First-principles data

## gas-phase dissociative ionization e⁻ + Rh(NMe2)2 → Rh(NMe2) + NMe2⁺ (rearranged) + 2 e⁻
ωB97M-V//ωB97X-D3(BJ) results
remark: not checked against measurements; unsure, as CCSD(T) disagrees
thermochemical threshold energy at 0 K: 8.26 eV

## the gas-phase ion-pair formation e⁻ + GeCl(NMe2) → GeCl⁻ + NMe2⁺ (rearranged) + e⁻
PBE0-D3(BJ)//ωB97X-D3(BJ) results
remark: not checked against measurements
thermochemical threshold energy at 0 K: 7.78 eV

## gas-phase dissociative electron attachment e⁻ + BMe3(SMe2) → BMe2(SMe2) + CH3⁻
ωB97M-V//ωB97X-D3(BJ) results
remark: not checked against measurements
thermochemical threshold energy at 0 K: 3.78 eV

## gas-phase dissociative ionization e⁻ + WCl5(py) → WCl5⁺ + pyridine + 2 e⁻, py: pyridine
B2GP-PLYP-D3(BJ)//ωB97X-D3(BJ) results
remark: not checked against measurements
thermochemical threshold energy at 0 K: 9.85 eV

## gas-phase dissociative ionization e⁻ + Nb(NMe2)3 → Nb(NMe2)2 + NMe2⁺ (rearranged) + 2 e⁻
ωB97M-V//ωB97X-D3(BJ) results
remark: not checked against measurements
thermochemical threshold energy at 0 K: 9.14 eV

## gas-phase dissociative electron attachment e⁻ + Hf(NHMe)(NMe2)3 → Hf(NMe2)3 + NHMe⁻
r²SCAN-D4//ωB97X-D3(BJ) results
remark: not checked against measurements
thermochemical threshold energy at 0 K: 3.80 eV

## gas-phase ion-pair formation e⁻ + Sb(OH)(OiPr)2 → Sb(OH)(OiPr)⁻ + OiPr⁺ (rearranged) + e⁻
PBE0-D3(BJ)//ωB97X-D3(BJ) results
remark: not checked against measurements
thermochemical threshold energy at 0 K: 7.75 eV

## gas-phase dissociative ionization e⁻ + MgCp(OtBu) → MgCp⁺ + OtBu + 2 e⁻
ωB97M-V//ωB97X-D3(BJ) results
remark: not checked against measurements
thermochemical threshold energy at 0 K: 10.65 eV

## gas-phase ion-pair formation e⁻ + Hf(OMe)4(thf) → Hf(OMe)4⁻ + THF⁺ + e⁻, thf: tetrahydrofuran
B2GP-PLYP-D3(BJ)//ωB97X-D3(BJ) results
remark: not checked against measurements
thermochemical threshold energy at 0 K: 10.76 eV

## gas-phase dissociative ionization e⁻ + LaH(iPr)2 → LaH(iPr) + iPr⁺ + 2 e⁻
r²SCAN-D4//ωB97X-D3(BJ) results
remark: not checked against measurements
thermochemical threshold energy at 0 K: 9.72 eV

## gas-phase dissociative electron attachment e⁻ + LaCl3(NMe3) → LaCl2(NMe3)⁻ + Cl
ωB97M-V//ωB97X-D3(BJ) results
remark: not checked against measurements; a ground state's spin is unsure
thermochemical threshold energy at 0 K: 5.16 eV

## gas-phase dissociative ionization e⁻ + CrO2H(NMe2) → CrO2(NMe2) + H⁺ + 2 e⁻
PBE0-D3(BJ)//ωB97X-D3(BJ) results
remark: not checked against measurements; the double hybrid and the other functionals disagree
thermochemical threshold energy at 0 K: 15.80 eV

## gas-phase dissociative ionization e⁻ + Cu(acac)(NMe3) → Cu(acac) + NMe3⁺ + 2 e⁻, acac: acetylacetonato
r²SCAN-D4//ωB97X-D3(BJ) results
remark: not checked against measurements
thermochemical threshold energy at 0 K: 8.91 eV

## gas-phase ion-pair formation e⁻ + Ti(NMe2)3(SMe) → Ti(NMe2)3⁺ + SMe⁻ + e⁻
ωB97M-V//ωB97X-D3(BJ) results
remark: not checked against measurements
thermochemical threshold energy at 0 K: 7.19 eV

## gas-phase dissociative electron attachment e⁻ + MgCp2(OH2) → MgCp(OH2) + Cp⁻
ωB97M-V//ωB97X-D3(BJ) results
remark: not checked against measurements
thermochemical threshold energy at 0 K: 1.72 eV

## polar dissociation of gaseous TeCl(NiPr2) under electron impact (negative ion: TeCl⁻, positive ion: rearranged NiPr2⁺)
CCSD(T)//ωB97X-D3(BJ) results
remark: not checked against measurements
thermochemical threshold energy at 0 K: 4.40 eV

## gas-phase dissociative ionization e⁻ + NiMe2(tmeda) → NiMe2 + tmeda⁺ + 2 e⁻, tmeda: tetramethylethylenediamine
B2GP-PLYP-D3(BJ)//ωB97X-D3(BJ) results
remark: not checked against measurements; a ground state's spin is unsure
thermochemical threshold energy at 0 K: 9.29 eV

## gas-phase ion-pair formation e⁻ + ZnEt(NMe2) → ZnEt⁻ + NMe2⁺ (rearranged) + e⁻
r²SCAN-D4//ωB97X-D3(BJ) results
remark: not checked against measurements
thermochemical threshold energy at 0 K: 7.99 eV

## gas-phase dissociative electron attachment e⁻ + AsMe2(OiPr) → AsMe2 + OiPr⁻
PBE0-D3(BJ)//ωB97X-D3(BJ) results
remark: not checked against measurements
thermochemical threshold energy at 0 K: 1.34 eV

## the gas-phase dissociative electron attachment e⁻ + Cr(C6H6)(CO)3 → Cr(CO)3⁻ + C6H6
B2GP-PLYP-D3(BJ)//ωB97X-D3(BJ) results
remark: not checked against measurements; the double hybrid and the other functionals disagree; a ground state's spin is unsure
thermochemical threshold energy at 0 K: 3.28 eV

## dissociative ionization channel ScCl3(thf) + e⁻ → ScCl2(thf)⁺ + Cl + 2 e⁻ in the gas phase, thf: tetrahydrofuran
ωB97M-V//ωB97X-D3(BJ) results
remark: not checked against measurements
thermochemical threshold energy at 0 K: 11.08 eV

## gas-phase electron-impact dissociative ionization of AlCl3·THF to AlCl3⁺ + neutral THF, with 2 electrons outgoing, thf: tetrahydrofuran
CCSD(T)//ωB97X-D3(BJ) results
remark: not checked against measurements
thermochemical threshold energy at 0 K: 13.16 eV

## gas-phase dissociative ionization e⁻ + TeCl(NEt2) → Te(NEt2) + Cl⁺ + 2 e⁻
ωB97M-V//ωB97X-D3(BJ) results
remark: not checked against measurements
thermochemical threshold energy at 0 K: 15.72 eV

## gas-phase dissociative electron attachment e⁻ + NbCl4(NEtMe) → NbCl4⁻ + NEtMe
ωB97M-V//ωB97X-D3(BJ) results
remark: not checked against measurements
thermochemical threshold energy at 0 K: -0.32 eV